Computed values

Ge-Si bond breaking by acid hydrolysis (H3O⁺, aqueous) in the Ge(SiH3)3-SiH3 cluster model of SiGe, dissociative reaction path, 1 M etchant, 3 added explicit waters
functional: PBE0-D3(BJ)/SMD//B3LYP-D4
remark: this method missed its lab check; the change with temperature is unreliable; ωB97M-V's barriers for Ge and SiGe are far above those from measured etch rates
log10 of the reaction rate per bond in 1/s from the Eyring equation at 80 °C with 1 M etchant: -19.1
log10 of the reaction rate per bond in 1/s from the Eyring equation at 160 °C with 1 M etchant: -14.7

SiH3SiH2SiH2 adsorbed on Co/Si-terminated CoSi(100) precovered with 1.3 iPr-amd per nm², 1.56 nm² cell, iPr-amd: N,N'-diisopropylacetamidinate
functional: optB88-vdW//rev-vdW-DF2
remark: the same calculation in rev-vdW-DF2 missed its lab check on clean surfaces; an adsorbate has partly split; an adsorbed state may be short-lived; the clean surface was searched harder than the layer; the clean surface's cell may differ in width
weakening of adsorption relative to the clean surface (positive if weaker): 0.51 eV

monoclinic Ga2O3, substitutional Be on the Ga site paired with substitutional Li on the Ga site (Be_Ga–Li_Ga), charge 0, spin 1/2, on the Ga site with 4 O at a mean 1.84 Å and the Ga site with 4 O at a mean 1.84 Å, about C1 symmetry, nucleus: Ga with 4 O at 1.82 to 1.86 Å, 3.14 Å from the atom with the most spin
functional: DD-PBE0 on HSE06 geometries
remark: the isotropic part lacks core polarization
gallium-69 contact hyperfine constant: -40.3 MHz
axial hyperfine coupling constant b of ⁶⁹Ga (with A∥ = a + 2b): 0.67 MHz

wurtzite AlN with In on 16.7% of the cation sites and La on 16.7% of the cation sites, stress-free, one quasi-random Al32In8La8N48 cell, single domain
functional: HSE
remark: not checked against measurements
elastic tensor component C11: 259 GPa
elastic tensor component C12: 121 GPa
elastic tensor component C13: 99 GPa
elastic tensor component C33: 285 GPa
elastic tensor component C44: 72 GPa

amorphous InZnO_x (In/Zn = 1/2), Zn atom (bonded to 4 O at 1.94 to 2.00 Å), no defects, quench #4
functional: r²SCAN with semicore states
remark: such values missed their lab check; a learned potential made the glass
⁶⁷Zn quadrupole coupling constant (C_Q): 18.5 MHz

In-Ga-Zn oxide (amorphous, 1:2:1 metal atomic ratio), Ga atom (bonded to 5 O at 1.87 to 2.05 Å), no defects, quench #7
functional: LAK on r²SCAN geometries
remark: such values missed their lab check; a learned potential made the glass
nuclear quadrupole coupling constant C_Q of ⁷¹Ga: 9.1 MHz

amorphous GaZnO_x (Ga/Zn = 5/1), O atom (bonded to 3 Ga; 3.52 Å from the defect) at interstitial H (charge +1; as a hydroxyl; nearest metals Ga at 2.3 Å, Ga at 2.4 Å, Ga at 2.5 Å, Ga at 2.6 Å and Ga at 3.4 Å)
functional: r²SCAN
remark: not checked against measurements; a learned potential made the glass; includes a lasting rearrangement of the glass; without the cell's charged background, about 0.2 eV higher per unit of positive charge; with the core hole its sign may differ
O 1s binding energy shift in the initial-state approximation, relative to the O mean in the pristine film: 0.16 eV
initial-state O 1s core-level binding energy shift relative to the same atom in the defect-free structure: 0.12 eV

non-crystalline SiO2 bearing 4.1 surface OH groups per nm², reaction O-SiH2Me* + H2O → O-SiHMe(OH)* + H2 (co-reactant's ligand exchange; following O-H* + SiH3Me → O-SiH2Me* + H2; the grafted Si is bonded to one O of the surface), 1.45 nm² surface cell
functional: r²SCAN+rVV10
remark: one patch of a glass that a learned potential made
E_HOMO − E_vac of the slab after the reaction step with any gaseous product removed: -7.70 eV
slab LUMO energy relative to vacuum after the reaction step (any gaseous product removed): -1.65 eV
Δμz per cell (z outward, surface after the step minus surface before, any gaseous product removed): 0.28 e Å

clean wurtzite ZnO(10-10), C atom (in C9H21O3Ti; bonded to 3 H and C; C-C 1.51 Å; one of 4 alike) of the adsorbed product of the step Ti(OiPr)4 → Ti(OiPr)3* + OiPr*, surface coverage 0.75 nm⁻²
functional: r²SCAN on r²SCAN+rVV10 geometries
remark: the product may have lower forms
initial-state Bader charge of C (no core hole): 0.02 e
Bader charge of C with the core hole (hole charge included): -1.12 e
change in adsorbate Bader electron population from the ground state to the core-hole state (overestimates electron transfer): 0.19
spread of the C 1s initial-state shifts across like atoms (highest minus lowest): 0.37 eV

self-trapped holes (a peroxide at charge +2) in amorphous In-Ga-Zn oxide (In:Ga:Zn = 2:3:1), localized within a few Å of an O site at the valence band maximum, originally coordinated by Ga, Zn and In at 1.86, 1.88 and 2.06 Å, respectively
functional: r²SCAN
remark: a learned potential made the glass; not checked against measurements, and a related check on crystals missed; one site in one model; the holes would rather be in the valence band
(0/2+) level's depth below the conduction band minimum: 1.59 eV
(0/2+) level relative to the valence band maximum: -0.05 eV

PtAl2 (space group Fm-3m), substitutional Au on the Al site (Au_Al), chemical potentials bounded by the elemental phases or spontaneous vacancy formation, competing compounds not considered
functional: RPBE on r²SCAN geometries
remark: not checked against measurements
solution energy of Au under Pt-rich conditions, relative to bulk Au: -0.10 eV
solution energy of Au under Al-rich conditions, relative to bulk Au: 1.22 eV

rutile SnO2 (space group P42/mnm), vanadium (V, which isn't a vacancy) on Sn's site, charge 0, spin 1/2, about D2h symmetry, nucleus: O with 1 V at 1.95 Å and 2 Sn at 2.10 Å, 1.95 Å from the atom with the most spin, mean of 2 alike
functional: DD-PBE0 on HSE06 geometries
¹⁷O Fermi contact term: 4.25 MHz
¹⁷O anisotropic hfi parameter (A∥ − a)/2: 0.91 MHz
quadrupolar coupling constant χ of oxygen-17: 5.33 MHz
N↑ − N↓ in the atom's Voronoi cell: -0.020 electrons

amorphous InZnO_x (In/Zn = 1/5), O atom (of a hydroxyl; neighbours Zn at 2.04 Å (which has 4 O), Zn at 2.05 Å (4 O), In at 2.14 Å (5 O); H at 0.979 Å; 0.98 Å from the defect) at interstitial H (charge +1; as a hydroxyl; nearest metals In at 2.5 Å, Zn at 2.5 Å, Zn at 2.6 Å, Zn at 2.8 Å and Zn at 2.8 Å)
functional: r²SCAN ΔSCF
remark: a learned potential made the glass; includes a lasting rearrangement of the glass; without the cell's charged background, about 0.2 eV higher per unit of positive charge
ΔBE(O 1s) relative to the O mean in the defect-free film: 1.79 eV

gas-phase dissociation Ge(OH)(iPr-amd)⁻ (rearranged) → Ge(OH)⁻ + iPr-amd, iPr-amd: N,N'-diisopropylacetamidinato
functional: ωB97M-V//ωB97X-D3(BJ)
remark: not checked against measurements; the ion is at best metastable; a dipole-bound anion wouldn't show in this basis
dissociation energy at 0 K: 3.14 eV

3C-SiC (space group F-43m), substitutional B on the C site paired with substitutional B on the Si site (B_C–B_Si), 3C polytype, charge +1, spin 1/2, about Cs symmetry, nucleus: C with 4 Si at 1.88 to 1.91 Å, 2.96 Å from the atom with the most spin, mean of 2 alike
functional: r²SCAN on HSE06 geometries
remark: probably depends on the cell's size; in a test radical the isotropic part was over 25% off the all-electron value
A_iso(¹³C): 7.55 MHz
dipolar part of the ¹³C hyperfine interaction, (A∥ − A_iso)/2: 3.83 MHz

Ge(111), with one H on each top Ge atom, etch step (*Ge)SiF3 + H2O(g) → *GeH + SiF3(OH)(g) (H2O breaking the last Si-Ge back bond), 1.25 nm² cell
functional: HSE06-D3(BJ)//r²SCAN+rVV10
remark: r2SCAN+rVV10 missed its lab check on barriers
activation energy Ea with respect to the adsorbed reactant state: 1.46 eV
TS energy relative to isolated reactants: 1.29 eV
activation energy of the reverse reaction starting from the adsorbed products: 2.14 eV
overall Ea (max. rise from any state to a later one, incl. desorption): 1.46 eV

W(100) without adsorbates, one impact of a neutral 25 eV He atom, normal incidence, impact parameter 0.55 Å to a topmost W and 1.49 Å to a second W 1.5 Å below the top, T = 0 K, at maximum force on the projectile
functional: RPBE on r²SCAN geometries
remark: not checked against measurements; one trajectory, not a mean
E_pot relative to the resting slab plus the isolated projectile: 18.92 eV

amorphous InZnO_x (In/Zn = 2/1), O atom (bonded to 2 In and 2 Zn at 1.95 to 2.15 Å), no defects, quench #7
functional: LAK on r²SCAN geometries
remark: such values missed their lab check; a learned potential made the glass
¹⁷O quadrupolar coupling constant C_Q: 1.64 MHz

interstitial H near the interface of HfSiO4 on Si(001), 0.2 Å into the amorphous HfSiO4 from interface 1, the upper (001) face of Si against HfSiO4, bonded to 1 Hf + 1 Si at charge +1, bonded to 1 Si at charge -1
functional: HISS
remark: one site in one model; one charge is only metastable; includes a wider rearrangement of the stack; not converged with the cell's size; the same calculation in HSE06 missed its lab check
+1/-1 trap level above the silicon valence band edge: 1.53 eV

m-HfO2, substitutional S on the O site paired with substitutional S on the O site (S_O–S_O), charge +1, spin 1/2, on the O site with 3 Hf at a mean 2.08 Å and the O site with 3 Hf at a mean 2.08 Å, about C1 symmetry, nucleus: S with 3 Hf at 2.42 to 2.60 Å, 1 S at 2.54 Å and 4 O at 2.60 to 2.78 Å, part of the defect and with the most spin
functional: DD-PBE0 on HSE06 geometries
remark: this charge is never the stable one; the isotropic part lacks core polarization
³³S hfcc a_iso: 22.0 MHz
uniaxial hyperfine constant (A∥ − a)/2 of sulfur-33: 53.6 MHz

ZrSi2 (space group Cmcm), Be hopping between interstitial positions, lattice parameters ordered b > a > c
functional: r²SCAN
Bader atomic charge of beryllium in the transition-state configuration: 1.15 e
transition-state beryllium magnetic moment: 0 μB
relaxation volume at the saddle point: 11.6 Å^3
minimum Be-Si distance at the transition state: 2.18 Å
minimum Be-Zr distance at the transition state: 2.63 Å

MoO2Br2* → MoO2Br* + Br* on Mo(321) precovered with 10.8 H/nm², 1.11 nm² surface supercell
functional: rev-vdW-DF2
remark: this method missed its lab check on clean surfaces' barriers; the layer rearranges into a higher form than its reference, and a lower one may exist
Ea,app (from the gas-phase reactant): -4.87 eV

reaction Zr(CH3O)(MeCp)2(CH2)* → Zr(CH3O)(MeCp)2* + CH2* on Al-terminated D023-ZrAl3(110)
functional: rev-vdW-DF2
remark: this method missed its lab check; no saddle, and the path may rise further
top of the proposed energy profile, referenced to the adsorbed reactant: 1.15 eV

Ga–O bond cleavage in Ga(OH)F(H2O)-OGa(OH)2(H2O) (a cluster model of Ga2O3) by HF together with H3O⁺ in aqueous solution, 3 extra explicit H2O, [preassociated etchant] = 1 M, via initial coordination of the entering group to the metal
functional: r²SCAN-D4/SMD//B3LYP-D4
remark: this method missed its lab check; includes the metal's uptake of water; the metal may hold too few waters; forms with a further bridge, which can be much lower, were left out
Gibbs free energy of the product complex relative to the separated reactants at 25 °C: -64.5 kJ mol⁻¹